ordered In0.25Al0.75N in P3m1, Si_{Al} center (site 1 of 3), 1 of 12 replaced; MACE-MPA-0 (machine-learned potential); substitution energy: 0.66 eV
ScGaO3 in R3c; DFT-PBE (remark: doubtful: it includes the strain energy of another functional's geometry); enthalpy of mixing ΔH_mix from the R-3c end members Sc2O3 and Ga2O3: 26.55 meV per atom